DFT results

* GaInZnO4 (No. 160), La_{Zn}, ordered cell, q = +1, no phonon-electron scattering, n_def = 1e20 cm⁻³, isotropic average: PBEsol (partly with r²SCAN force constants) + T-matrix and Boltzmann transport (remark: the same calculation in r2SCAN missed its lab check on dopants that give free carriers; the defect's scattering is probably a little low; the real, disordered material conducts heat much less well; probably a little high, from the phonon mesh) increase in thermal resistivity at 300 K 31 m K/kW